DFT results

| formula | case | theory | remark | result |
|---|---|---|---|---|
| OH-terminated amorphous Ta₂O₅ (4.7 OH nm⁻²) | reaction O-H* + Hf(NMe2)4 → O-Hf(NMe2)3* + HNMe2 (Hf(NMe2)4 = tetrakis(dimethylamido)hafnium) at a full inhibitor layer of butanethiol (bound by BuSH + OH* → C4H9S* + H2O; 3.1 per nm²), 1.27 nm² supercell | HSE06-D3(BJ)//r2SCAN+rVV10 | not checked against measurements; one patch of a glass that a learned potential made; the slab has a lower form | reaction energy from the separated reactants to the adsorbed products -1.83 eV; reaction energy between isolated reactants and isolated products -1.54 eV |
| bare (101̄0) face of AlN | O atom (bonded to C, and to Al of the surface) of intact adsorbed acetic acid, surface coverage 1.08 nm⁻² | HSE06 ΔSCF on r2SCAN+rVV10 geometries | not checked against measurements; at best metastable, as a reacted form is lower | O 1s core-electron binding energy shift (ΔCEBE) relative to O bound to C in an isolated AcOH molecule -3.00 eV |